DFT results

r2SCAN meta-GGA gives an O atom (bonded to 2 In and 1 Ga; 2.93 Å from the defect) at an O vacancy (charge 0; the missing O was bonded to 3 In and 1 Ga; nearest metals Ga at 1.7 Å, In at 2.0 Å, In at 2.5 Å, In at 2.7 Å and In at 3.2 Å) in amorphous ternary oxide containing indium and gallium in a mole ratio of 1 to 1 (remark: such values missed their lab check; a learned potential made the glass; it may ionize in a larger cell) a C_Q(¹⁷O) of 5.32 MHz and a quadrupolar asymmetry parameter ηQ of 0.26.
r2SCAN with semicore states gives an O atom (bonded to 2 In and 1 Zn at 1.88 to 2.15 Å) in amorphous mixed oxide of indium, gallium and zinc in the atomic proportions 2:2:1 (quenched structure 7, no defects) (remark: such values missed their lab check; a learned potential made the glass) a C_Q(¹⁷O) of 3.76 MHz.
LAK on r2SCAN geometries predicts that an O atom (bonded to 3 In and 1 Ga; 2.95 Å from the defect) at an O vacancy (charge 0; the missing O was bonded to 2 In and 1 Zn; nearest metals Zn at 1.6 Å, In at 1.9 Å, In at 1.9 Å, Ga at 3.3 Å and Zn at 3.6 Å) in InGaZnO4 quenched into the amorphous state at 3 K ps⁻¹ (remark: such values missed their lab check; a learned potential made the glass) has a C_Q(¹⁷O) of 1.60 MHz.
r2SCAN meta-GGA gives an O atom (bonded to 2 Ga and 1 Zn at 1.85 to 2.01 Å) in amorphous mixed oxide of indium, gallium and zinc in the atomic proportions 1:1:4 (quenched structure 1, no defects) (remark: such values missed their lab check; a learned potential made the glass) a C_Q(¹⁷O) of 4.25 MHz and a quadrupolar asymmetry parameter ηQ of 0.80.
LAK on r2SCAN geometries predicts that an O atom (bonded to 2 In and 1 Ga; 2.69 Å from the defect) at an O vacancy holding two H (charge 0; as two H on metals; the missing O was bonded to 3 In; nearest metals In at 1.9 Å, In at 2.2 Å, In at 2.3 Å, Zn at 2.9 Å and Zn at 3.2 Å) in amorphous mixed oxide of indium, gallium and zinc in the atomic proportions 4:2:3 (remark: such values missed their lab check; a learned potential made the glass) has a C_Q(¹⁷O) of 4.66 MHz.
r2SCAN meta-GGA predicts that an O atom (bonded to 3 Ga; 2.91 Å from the defect) at interstitial H (charge -1; as H on metal; nearest metals Ga at 1.6 Å, Ga at 2.5 Å, Ga at 2.6 Å, Ga at 2.8 Å and Ga at 3.7 Å) in Ga2O3 (amorphous) (remark: such values missed their lab check; a learned potential made the glass; usually not the lowest form at this charge; includes a lasting rearrangement of the glass) has a C_Q(¹⁷O) of 6.71 MHz and a quadrupolar asymmetry parameter ηQ of 0.61.
HSE06 on r2SCAN geometries gives an O atom (bonded to 1 In and 2 Ga; 3.64 Å from the defect) at an O vacancy (charge 0; the missing O was bonded to 3 In; nearest metals In at 1.8 Å, In at 2.0 Å, In at 2.6 Å, Ga at 3.4 Å and Ga at 4.0 Å) in amorphous mixed oxide of indium, gallium and zinc in the atomic proportions 1:2:1 (remark: such values missed their lab check; a learned potential made the glass; includes a lasting rearrangement of the glass) a C_Q(¹⁷O) of 5.25 MHz.
r2SCAN meta-GGA gives an O atom (bonded to 2 In and 1 Zn; to 2 In, 1 Ga and 1 Zn without the defect; 2.59 Å from the defect) at interstitial H (charge +1; as a hydroxyl; nearest metals Ga at 2.5 Å, In at 2.7 Å, In at 3.0 Å, In at 3.3 Å and Zn at 3.5 Å) in amorphous mixed oxide of indium, gallium and zinc in the atomic proportions 2:1:1 (remark: such values missed their lab check; a learned potential made the glass) a C_Q(¹⁷O) of 4.02 MHz and a quadrupolar asymmetry parameter ηQ of 0.26.
r2SCAN meta-GGA predicts that an O atom (bonded to 1 In, 1 Ga and 2 Zn; 2.74 Å from the defect) at interstitial H (charge -1; as a hydroxyl; nearest metals Ga at 2.3 Å, Zn at 2.4 Å, Zn at 2.5 Å, Zn at 2.5 Å and In at 3.1 Å) in amorphous mixed oxide of indium, gallium and zinc in the atomic proportions 1:1:2 (remark: such values missed their lab check; a learned potential made the glass; it may ionize in a larger cell; metals trap two of the electrons, and in HSE06 such forms are almost never as stable as charge +1) has a C_Q(¹⁷O) of -2.22 MHz and a quadrupolar asymmetry parameter ηQ of 0.88.
r2SCAN meta-GGA gives an O atom (bonded to 3 In and 1 Ga; 3.81 Å from the defect) at interstitial H (charge +1; as a hydroxyl; nearest metals In at 2.6 Å, In at 2.6 Å, In at 2.7 Å, Ga at 2.8 Å and Ga at 2.9 Å) in amorphous mixed oxide of indium, gallium and zinc in the atomic proportions 3:1:2 (remark: such values missed their lab check; a learned potential made the glass) a C_Q(¹⁷O) of -3.40 MHz and a quadrupolar asymmetry parameter ηQ of 0.22.
r2SCAN with semicore states gives an O atom (bonded to 1 In, 1 Ga and 1 Zn at 1.80 to 2.02 Å) in amorphous mixed oxide of indium, gallium and zinc in the atomic proportions 1:3:6 (quenched structure 3, no defects) (remark: such values missed their lab check; a learned potential made the glass) a C_Q(¹⁷O) of 4.17 MHz.
HSE06 on r2SCAN geometries gives an O atom (bonded to 2 Ga and 1 Zn; 2.72 Å from the defect) at an O vacancy holding two H (charge +2; as one H on metal and a hydroxyl; the missing O was bonded to 2 Ga and 1 Zn; nearest metals Ga at 1.7 Å, Ga at 2.1 Å, Zn at 2.2 Å, Zn at 3.3 Å and Zn at 3.5 Å) in amorphous ternary oxide containing gallium and zinc in a mole ratio of 1 to 1 (remark: such values missed their lab check; a learned potential made the glass) a C_Q(¹⁷O) of 5.12 MHz.
LAK on r2SCAN geometries gives an O atom (bonded to 3 In and 1 Zn; 2.69 Å from the defect) at an O vacancy holding two H (charge 0; as two H on metals; the missing O was bonded to 3 In and 1 Zn; nearest metals In at 2.1 Å, In at 2.1 Å, In at 2.1 Å, In at 3.3 Å and In at 3.8 Å) in amorphous mixed oxide of indium, gallium and zinc in the atomic proportions 4:1:1 (remark: such values missed their lab check; a learned potential made the glass; includes a lasting rearrangement of the glass) a C_Q(¹⁷O) of 2.01 MHz.
r2SCAN meta-GGA predicts that an O atom (bonded to 4 In at 2.22 to 2.31 Å) in amorphous In-Ga oxide (In:Ga = 3:1) (defect-free, quenched sample 1) (remark: such values missed their lab check; a learned potential made the glass) has a C_Q(¹⁷O) of 1.38 MHz and a quadrupolar asymmetry parameter ηQ of 0.13.
HSE06 on r2SCAN geometries gives an O atom (bonded to 3 Ga; 2.71 Å from the defect) at interstitial H (charge -1; as H on metal; nearest metals Ga at 1.6 Å, Ga at 2.6 Å, Ga at 3.1 Å, Ga at 3.2 Å and Ga at 3.3 Å) in amorphous In-Ga oxide (In:Ga = 1:5) (remark: such values missed their lab check; a learned potential made the glass; usually not the lowest form at this charge) a C_Q(¹⁷O) of 4.19 MHz.
HSE06 on r2SCAN geometries gives an O atom (bonded to 2 In, 1 Ga and 1 Zn; 3.62 Å from the defect) at an O vacancy (charge 0; the missing O was bonded to 3 Ga; nearest metals Ga at 1.5 Å, Ga at 1.7 Å, Ga at 2.3 Å, Ga at 3.1 Å and Zn at 3.1 Å) in amorphous mixed oxide of indium, gallium and zinc in the atomic proportions 1:4:1 (remark: such values missed their lab check; a learned potential made the glass) a C_Q(¹⁷O) of -3.30 MHz.
LAK on r2SCAN geometries gives an O atom (bonded to 3 In; 2.97 Å from the defect) at an O vacancy holding one H (charge +1; as H on metal; the missing O was bonded to 3 In and 1 Zn; nearest metals Zn at 1.8 Å, In at 2.2 Å, In at 2.3 Å, In at 2.5 Å and In at 3.6 Å) in amorphous mixed oxide of indium, gallium and zinc in the atomic proportions 5:1:3 (remark: such values missed their lab check; a learned potential made the glass) a C_Q(¹⁷O) of 3.78 MHz.
LAK on r2SCAN geometries gives an O atom (bonded to 4 Zn; 2.91 Å from the defect) at interstitial H (charge -1; as H on metal; nearest metals Zn at 1.6 Å, In at 2.0 Å, Zn at 3.0 Å, Ga at 3.1 Å and Zn at 3.2 Å) in amorphous mixed oxide of indium, gallium and zinc in the atomic proportions 5:1:6 (remark: such values missed their lab check; a learned potential made the glass; usually not the lowest form at this charge) a C_Q(¹⁷O) of -1.94 MHz.
LAK on r2SCAN geometries predicts that an O atom (bonded to 4 Zn; 3.67 Å from the defect) at interstitial H (charge -1; as a hydroxyl; nearest metals Zn at 2.4 Å, In at 2.5 Å, Zn at 2.6 Å, In at 2.6 Å and Zn at 2.8 Å) in amorphous ternary oxide containing indium and zinc in a mole ratio of 1 to 3 (remark: such values missed their lab check; a learned potential made the glass; metals trap two of the electrons, and in HSE06 such forms are almost never as stable as charge +1; includes a lasting rearrangement of the glass) has a C_Q(¹⁷O) of -2.54 MHz.